DFT results

[r2SCAN on HSE06 geometries] monoclinic hafnium oxide (P21/c, No. 14), hydrogen at an interstitial site neighboring a nitrogen atom occupying an oxygen lattice site, charge +1, spin 1/2, on the O site with 3 Hf at a mean 2.08 Å, about C1 symmetry, nucleus: Hf with 6 O at 2.03 to 2.21 Å and 1 N at 2.50 Å, 2.5 Å from the atom with the most spin (remark: this charge is never the stable one; the isotropic part lacks core polarization): isotropic component of the ¹⁷⁷Hf hyperfine tensor = 2.89 MHz, ¹⁷⁷Hf anisotropic hyperfine parameter b (A∥ = a + 2b) = 5.85 MHz